Calculated properties

Eu-substituted Pbca Hf₀.₅Zr₀.₅O₂ (antipolar orthorhombic), Eu/(all cations) = 6.25%, compensating O vacancy site fraction = 1.56%, zero pressure, one Hf₁₅Zr₁₅Eu₂O₆₃ SQS | r2SCAN+rVV10 (remark: not checked against measurements) | smallest of the three pseudocubic lattice parameters: 5.033 Å | pseudocubic lattice parameter bpc, with apc ≤ bpc ≤ cpc: 5.099 Å | longest pseudocubic lattice parameter: 5.260 Å
Pbcn-HfO₂ containing 12.5 at.% Gd (cation basis) and 6.25 at.% F (anion basis), zero pressure, one Hf₂₈Gd₄O₆₀F₄ SQS | r2SCAN+rVV10 (remark: not checked against measurements) | smallest of the three pseudocubic lattice parameters: 5.025 Å | pseudocubic lattice parameter bpc, with apc ≤ bpc ≤ cpc: 5.192 Å | longest pseudocubic lattice parameter: 5.569 Å